DFT results

According to rev-vdW-DF2, adsorbed cyclo-CH(SiH<sub>2</sub>)CHCHCHCH on the Si-terminated (210) surface of HfSi (indexed with b < c < a) has a nearest surface Hf distance from adsorbate Si of 2.75 Å, a minimum Si-Si bond length between adsorbate and surface of 2.75 Å, a nearest surface Hf distance from adsorbate H of 2.10 Å, a nearest surface Si distance from adsorbate C of 1.95 Å, a nearest surface Hf distance from adsorbate C of 2.43 Å and a longest Si–H bond in the adsorbed species of 1.62 Å.